Computed values

r2SCAN+rVV10 gives a free-standing (111) slab of polar orthorhombic (Pca21) Hf0.5Zr0.5O2 with 10 cation layers (polar axis along c, alternating Hf and Zr planes, 1 OH⁻ adsorbed on the positive surface and 1 H⁺ on the negative surface per 45 Å² cell) (remark: not checked against measurements) a γ_surf (mean of both faces, relative to the crystal and free H2O at 0 K) of 1.23 J m⁻², a ΔE vs. bulk m-phase (P21/c) and free H2O at 0 K of 212.6 meV per cation, a relative energy of the parent bulk polymorph, referenced to bulk monoclinic P21/c of 38.7 meV per cation and a total-energy change per pair of compensating surface charges, relative to the bare film, with H2O consumed (negative if favored) of -3.344 eV.